First-principles data

rutile (titania), Mn_Ti, charge 0, spin 3/2, about D2h symmetry, nucleus: Ti with 6 O at 1.93 to 1.99 Å, 2.93 Å from the atom with the most spin, mean of 2 alike | PBEsol on HSE06 geometries (remark: hardly checked against measurements for such a metal) | isotropic HFCC of titanium-47 -2.56 MHz | axial component of the ⁴⁷Ti hyperfine tensor, (A∥ − a_iso)/2 -0.30 MHz
monoclinic hafnium dioxide in P2_1/c, nearest-neighbor Li_i–Ti_Hf pair, charge 0, spin 1/2, about C1 symmetry, nucleus: Ti with 7 O at 2.02 to 2.41 Å and 1 Li at 2.31 Å, part of the defect and with the most spin | DD-PBE0 on HSE06 geometries (remark: transition-metal guests' couplings missed their lab check; much of the isotropic part may be the PAW potential's error; the orbital term is left out, and may be large) | isotropic HFCC of titanium-47 41.3 MHz
4H-carborundum, nearest-neighbor O_i–Ti_Si pair, 4H polytype, charge +1, spin 1/2, on the quasi-cubic site of Si, about Cs symmetry, nucleus: Ti with 1 O at 1.93 Å and 5 C at 1.97 to 2.83 Å, part of the defect, 2.35 Å from the atom with the most spin | DD-PBE0 on HSE06 geometries (remark: transition-metal guests' couplings missed their lab check; much of the isotropic part may be the PAW potential's error; the orbital term is left out, and may be large) | isotropic HFCC of titanium-47 11.5 MHz
antiferrodistortive strontium titanium oxide, Ir_Ti, charge 0, spin 1/2, about C1 symmetry, nucleus: Ti with 6 O at 1.88 to 2.03 Å, 3.91 Å from the atom with the most spin, mean of 2 alike | r2SCAN on HSE06 geometries (remark: hardly checked against measurements for such a metal; some of the distortion may be the host's own; in a test radical the isotropic part was over 25% off the all-electron value) | isotropic HFCC of titanium-47 0.96 MHz | axial component of the ⁴⁷Ti hyperfine tensor, (A∥ − a_iso)/2 0.14 MHz